ωB97M-V/SMD//B3LYP-D4 gives the first intermediate in the aqueous cleavage of the Si-H bond of Si(CH3)3-H (a cluster model of hydrogen-rich SiC or SiCO) by OH⁻ (3 further explicit waters, etchant at 1 mol/L, associative path; at this point: adduct) a WBI(Si–H_leaving) of 0.63, a charge of the central Si in Knizia's intrinsic atomic orbital scheme of 1.29 e, a leaving-hydrogen IAO charge of -0.35 e and a new-bond Si–O Wiberg index of 0.36.
ωB97M-V/SMD//B3LYP-D4 gives the transition state in the aqueous cleavage of the Si-H bond of Si(SiH3)3-H (a cluster model of silicon) by water (2 further explicit waters, in pure water, direct path with no adduct; at this point: Si-O forms, Si-H breaks and 3 H transfers) a WBI(Si–H_leaving) of 0.41, a charge of the central Si in Knizia's intrinsic atomic orbital scheme of 0.49 e, a leaving-hydrogen IAO charge of -0.30 e and a Wiberg index of the developing Si···O bond of 0.62.